{"compound": "Al8NiSc2", "space_group": "P4/mmm", "method": "r²SCAN", "remark": "metallic, and in good metals electrons carry most of the heat", "electronic heat conductivity λ_e at 300 K by the Wiedemann–Franz–Lorenz law [W/(m K)]": 75, "Pugh ratio (K/G)": 1.30, "longitudinal sound velocity [km s⁻¹]": 7.82, "transverse elastic wave velocity v_t [km s⁻¹]": 4.82, "Debye sound velocity v_D [km s⁻¹]": 5.32, "characteristic Debye temperature Θ [K]": 623, "κ_L,min [W/(m K)]": 1.5}
{"compound": "AgAl7La2", "space_group": "P-4m2", "method": "r²SCAN", "remark": "metallic, and in good metals electrons carry most of the heat", "electronic heat conductivity λ_e at 300 K by the Wiedemann–Franz–Lorenz law [W/(m K)]": 14, "Pugh ratio (K/G)": 1.77, "longitudinal sound velocity [km s⁻¹]": 5.42, "transverse elastic wave velocity v_t [km s⁻¹]": 3.07, "Debye sound velocity v_D [km s⁻¹]": 3.42, "characteristic Debye temperature Θ [K]": 368, "κ_L,min [W/(m K)]": 0.84}